{"compound": "α-cristobalite SiO2(101) with 2.4 OSiMe3 and 2.4 OH per nm²", "system": "surface C atom (bonded to 2 H and Si, and to C of the adsorbate; 0.3 Å below the adsorbate-free surface's top heavy atom) beside reacted CF2 (turned into CHF2 (with H from the slab, on C)), coverage 0.61 per nm²", "method": "PBEsol ΔSCF on r2SCAN+rVV10 geometries", "remark": "its lab check passed, but had no case like this; one of several forms of this termination; other products may be lower", "BE(C 1s) relative to E_vac of the surface prior to adsorption (single-line experimental calibration) [eV]": 289.73}
{"compound": "pristine RuAl (110) facet", "system": "C atom (bonded to 2 F and C, and to Ru of the surface; one of 2 alike) of intact adsorbed hexafluorobutadiene, adsorbed at an areal density of 1.00/nm²", "method": "RPBE ΔSCF on r2SCAN+rVV10 geometries", "remark": "its lab check passed, but had no case like this; at best metastable, as a reacted form is lower", "binding energy of the C 1s photoemission line (zero at the Fermi level, calibrated using one measured line) [eV]": 287.58}
{"compound": "beta-Si₃N₄ (0001) (clean surface)", "system": "C atom (bonded to H and 2 C, and to N of the surface; C-C 1.55 to 1.57 Å, C-surface N 1.49 Å) of intact adsorbed aniline, adsorbed at an areal density of 0.67/nm²", "method": "HSE06 ΔSCF on r2SCAN+rVV10 geometries", "remark": "its lab check passed, but had no case like this; the surface is metastable, as it has a lower form", "BE(C 1s) relative to E_vac of the surface prior to adsorption (single-line experimental calibration) [eV]": 291.78}
{"compound": "bare Ru(0001)", "system": "C atom (bonded to 2 H and O, and to Ru of the surface) of intact adsorbed HCHO, coverage 0.99 per nm²", "method": "RPBE ΔSCF on r2SCAN+rVV10 geometries", "binding energy of the C 1s photoemission line (zero at the Fermi level, calibrated using one measured line) [eV]": 284.24}
{"compound": "gaseous tetraethyltin (SnEt4)", "system": "C atom (bonded to 2 H, C and Sn; one of 4 alike), free molecule", "method": "PBEsol ΔSCF on r2SCAN+rVV10 geometries", "C 1s binding energy (referenced to the vacuum level, calibrated to one measured line) [eV]": 289.58, "shift in C 1s core ionisation energy relative to carbon attached to 4 H in CH₄ gas [eV]": -1.26}
{"compound": "Cl/Si(111) (1 ML, one Cl on each top Si)", "system": "C atom (in C2H6In; bonded to 3 H and In; one of 2 alike) of reacted InMe3 (split into C2H6ClIn (with Cl from the slab, with no bond to the surface) and CH3 (on Si)), adsorbed at an areal density of 0.87/nm²", "method": "r2SCAN ΔSCF on r2SCAN+rVV10 geometries", "remark": "its lab check passed, but had no case like this; other products may be lower", "BE(C 1s) relative to E_vac of the surface prior to adsorption (single-line experimental calibration) [eV]": 288.80}
{"compound": "hydroxylated (-111) face of monoclinic-phase HfO₂ bearing 2.3 terminal and 2.3 bridging OH groups per square nanometer", "system": "C atom (in C5HF6O2; bonded to 3 F and C; one of 2 alike) of reacted hexafluoroacetylacetone (enol) (split into C5HF6O2 (on Hf) and H (on O)), adsorbed at an areal density of 0.76/nm²", "method": "PBEsol ΔSCF on r2SCAN+rVV10 geometries", "remark": "its lab check passed, but had no case like this; other products may be lower", "BE(C 1s) relative to E_vac of the surface prior to adsorption (single-line experimental calibration) [eV]": 297.30}
{"compound": "gaseous 2,2,6,6-tetramethyl-3,5-heptanedione (enol) (Hthd)", "system": "C atom (bonded to 3 H and C; C-C 1.54 Å; the higher in binding energy of 2 such; one of 2 alike), free molecule", "method": "HSE06 ΔSCF on r2SCAN+rVV10 geometries", "C 1s binding energy (referenced to the vacuum level, calibrated to one measured line) [eV]": 290.47, "shift in C 1s core ionisation energy relative to carbon attached to 4 H in CH₄ gas [eV]": -0.37}
{"compound": "clean Mo(110) surface", "system": "C atom (bonded to 3 H and Al; one of 2 alike) of intact adsorbed AlMe2Cl, adsorbed at an areal density of 0.89/nm²", "method": "r2SCAN ΔSCF on r2SCAN+rVV10 geometries", "remark": "its lab check passed, but had no case like this; at best metastable, as a reacted form is lower", "binding energy of the C 1s photoemission line (zero at the Fermi level, calibrated using one measured line) [eV]": 283.47}
{"compound": "clean (001)-oriented C54 TiSi₂ surface", "system": "C atom (bonded to 3 H and C) of intact adsorbed GaEt3, adsorbed at an areal density of 0.64/nm²", "method": "r2SCAN ΔSCF on r2SCAN+rVV10 geometries", "remark": "its lab check passed, but had no case like this; the thin slab distorts; the surface is metastable, as it has a lower form; at best metastable, as a reacted form is lower", "binding energy of the C 1s photoemission line (zero at the Fermi level, calibrated using one measured line) [eV]": 285.05}
{"compound": "clean Al(111) surface", "system": "C atom (bonded to 3 H and C) of intact adsorbed EtOH, adsorbed at an areal density of 0.91/nm²", "method": "r2SCAN ΔSCF on r2SCAN+rVV10 geometries", "remark": "its lab check passed, but had no case like this; the hole is probably overscreened in this small cell", "binding energy of the C 1s photoemission line (zero at the Fermi level, calibrated using one measured line) [eV]": 286.10}
{"compound": "clean Ir(111) surface", "system": "C atom (in C9H15Pt; bonded to 3 C and Pt) of the adsorbed product of the step Pt(MeCp)Me3 → C9H15Pt* + H* (Pt(MeCp)Me3 dissociates at a C-H bond of the ring's methyl), adsorbed at an areal density of 0.98/nm²", "method": "RPBE ΔSCF on r2SCAN+rVV10 geometries", "remark": "its lab check passed, but had no case like this; the product may have lower forms", "binding energy of the C 1s photoemission line (zero at the Fermi level, calibrated using one measured line) [eV]": 285.02}
{"compound": "clean W(110) surface", "system": "C atom (in CH3S; bonded to 3 H and S) of reacted MeSH (split into CH3S (on W) and H (on W)), adsorbed at an areal density of 0.88/nm²", "method": "RPBE ΔSCF on r2SCAN+rVV10 geometries", "remark": "its lab check passed, but had no case like this; other products may be lower", "binding energy of the C 1s photoemission line (zero at the Fermi level, calibrated using one measured line) [eV]": 284.85}
{"compound": "hydroxylated MgO(111), with 13.1 bridging OH per nm²", "system": "C atom (in C2H5S, which has no bond to the surface; bonded to 2 H, C and S) of the adsorbed product of the step OH* + EtSH → SEt* + H2O, coverage 1.09 per nm²", "method": "r2SCAN ΔSCF on r2SCAN+rVV10 geometries", "remark": "its lab check passed, but had no case like this; the product may have lower forms", "BE(C 1s) relative to E_vac of the surface prior to adsorption (single-line experimental calibration) [eV]": 288.25}
{"compound": "pristine NiAl (110) facet", "system": "C atom (in C4F4; bonded to F and 2 C) of reacted hexafluorobutadiene (split into 2 × F (on Al) and C4F4 (on Al and Ni)), adsorbed at an areal density of 1.08/nm²", "method": "PBEsol ΔSCF on r2SCAN+rVV10 geometries", "remark": "its lab check passed, but had no case like this; other products may be lower", "binding energy of the C 1s photoemission line (zero at the Fermi level, calibrated using one measured line) [eV]": 286.12}
{"compound": "hydroxylated wurtzite ZnO(0001) (5.6 bridging OH/nm²)", "system": "C atom (in CH3O3S; bonded to 3 H and S) of the adsorbed product of the step OH* + MeSO3H → O3SMe* + H2O, adsorbed at an areal density of 0.92/nm²", "method": "HSE06 ΔSCF on r2SCAN+rVV10 geometries", "remark": "its lab check passed, but had no case like this; the slab has an unscreened polarization field; the slab's own field lowers the top's lines by roughly 0.2 eV against the substrate's; the product may have lower forms", "BE(C 1s) relative to E_vac of the surface prior to adsorption (single-line experimental calibration) [eV]": 290.14}
{"compound": "clean Cu(111) surface", "system": "C atom (in C4H13AlN; bonded to 3 H and C) of reacted AlH3(NEtMe2) (split into C4H13AlN (on Cu) and H (on Cu)), adsorbed at an areal density of 1.14/nm²", "method": "PBEsol ΔSCF on r2SCAN+rVV10 geometries", "remark": "its lab check passed, but had no case like this; other products may be lower; the hole is probably overscreened in this small cell", "binding energy of the C 1s photoemission line (zero at the Fermi level, calibrated using one measured line) [eV]": 285.32}
{"compound": "pristine am-InGaZnO₄ surface", "system": "C atom (in C2H6Ga; bonded to 3 H and Ga; C-Ga 1.97 Å) of reacted GaMe3 (split into C2H6Ga (on O) and CH3 (on Ga)), adsorbed at an areal density of 0.86/nm²", "method": "r2SCAN ΔSCF on r2SCAN+rVV10 geometries", "remark": "its lab check passed, but had no case like this; one small patch, and a learned potential made the glass; other products may be lower", "BE(C 1s) relative to E_vac of the surface prior to adsorption (single-line experimental calibration) [eV]": 289.90}
{"compound": "gaseous benzaldehyde", "system": "C atom (bonded to H and 2 C; C-C 1.38 to 1.39 Å; one of 2 alike), isolated molecule", "method": "RPBE ΔSCF on r2SCAN+rVV10 geometries", "C 1s binding energy (referenced to the vacuum level, calibrated to one measured line) [eV]": 290.62, "shift in C 1s core ionisation energy relative to carbon attached to 4 H in CH₄ gas [eV]": -0.22}
{"compound": "hydroxylated (0001) surface of α-Al₂O₃ with a bridging OH density of 15.3 nm⁻²", "system": "C atom (in C10H14IrO4; bonded to O and 2 C; C-O 1.28 Å, C-C 1.40 to 1.50 Å; one of 2 alike) of the adsorbed product of the step O-H* + Ir(acac)3 → O-Ir(acac)2* + Hacac, adsorbed at an areal density of 0.73/nm²", "method": "PBEsol ΔSCF on r2SCAN+rVV10 geometries", "remark": "its lab check passed, but had no case like this; the product may have lower forms; less sure, as electrons probably drifted into a level that the hole pulls down", "BE(C 1s) relative to E_vac of the surface prior to adsorption (single-line experimental calibration) [eV]": 290.69}
{"compound": "pristine GaN (10-10) facet", "system": "C atom (in C2H3O2; bonded to 3 H and C) of reacted acetic acid (split into C2H3O2 (on Ga) and H (on N)), adsorbed at an areal density of 1.01/nm²", "method": "PBEsol ΔSCF on r2SCAN+rVV10 geometries", "remark": "its lab check passed, but had no case like this; other products may be lower", "BE(C 1s) relative to E_vac of the surface prior to adsorption (single-line experimental calibration) [eV]": 290.63}
{"compound": "gaseous propionic acid (EtCOOH)", "system": "C atom (bonded to 3 H and C), free molecule", "method": "r2SCAN ΔSCF on r2SCAN+rVV10 geometries", "C 1s binding energy (referenced to the vacuum level, calibrated to one measured line) [eV]": 290.94, "shift in C 1s core ionisation energy relative to carbon attached to 4 H in CH₄ gas [eV]": 0.10, "C 1s initial-state shift vs. C bound to 4 H in CH₄(g) [eV]": 0.51, "final-state component ΔE_final of the C 1s shift from C bonded to 4 H in CH₄ gas [eV]": -0.41}
{"compound": "bare NiSi(010), in the setting Pnma, whose b is the shortest axis", "system": "C atom (bonded to H and C, and to Si of the surface; one of 2 alike) of intact adsorbed C2H2, coverage 0.89 per nm²", "method": "r2SCAN ΔSCF on r2SCAN+rVV10 geometries", "remark": "its lab check passed, but had no case like this; the thin slab distorts; the surface is metastable, as it has a lower form", "binding energy of the C 1s photoemission line (zero at the Fermi level, calibrated using one measured line) [eV]": 283.20}